At the r2SCAN+rVV10 with HSE06 band edges level, Li on Zn's site in ZnAs2O4 (P21/c) (remark: further charges may be stable) shows a zero-phonon energy for electron capture at a centre of charge 0 of 3.64 eV, a Franck–Condon relaxation energy on electron trapping by the 0 charge state of 0.91 eV, a mean phonon energy E$_{ph}$ for capture of an electron by the 0 charge state of 70 meV, a lower bound on the Huang–Rhys factor S for electron capture in charge state 0 of 12.9, a classical barrier for electron capture by multiphonon emission at a center of charge 0 of 2.06 eV and an emission peak energy for radiative electron capture in charge state 0 of 2.74 eV. According to r2SCAN with HSE06 band edges, a native oxygen interstitial in AgBO$_{2}$ (Cc) (remark: further charges may be stable) has a zero-phonon energy for electron capture at a centre of charge -1 of 1.04 eV, a Franck–Condon relaxation energy on electron trapping by the -1 charge state of 0.91 eV, a mean phonon energy E$_{ph}$ for capture of an electron by the -1 charge state of 71 meV and a classical barrier for electron capture by multiphonon emission at a center of charge -1 of 0.00 eV. According to HSE06, the hydrogen interstitial in cubic diamond (C) has a zero-phonon energy for electron capture at a centre of charge +1 of 3.66 eV, a Franck–Condon relaxation energy on electron trapping by the +1 charge state of 2.09 eV, a mean phonon energy E$_{ph}$ for capture of an electron by the +1 charge state of 103 meV, a lower bound on the Huang–Rhys factor S for electron capture in charge state +1 of 20.2, a classical barrier for electron capture by multiphonon emission at a center of charge +1 of 0.29 eV and an emission peak energy for radiative electron capture in charge state +1 of 1.57 eV. At the r2SCAN with HSE06 band edges level, an arsenic dopant on a selenium site in BaB$_{2}$Se$_{6}$ (Cmce) (on the 16g position, fractional coordinates 0.21, 0.19, 0.59) shows a zero-phonon energy for electron capture at a centre of charge 0 of 1.56 eV, a Franck–Condon relaxation energy on electron trapping by the 0 charge state of 0.57 eV, a mean phonon energy E$_{ph}$ for capture of an electron by the 0 charge state of 26 meV, a classical barrier for electron capture by multiphonon emission at a center of charge 0 of 0.42 eV, an emission peak energy for radiative electron capture in charge state 0 of 0.98 eV and an emission FWHM at 300 K for electron capture in charge state 0 of 0.42 eV.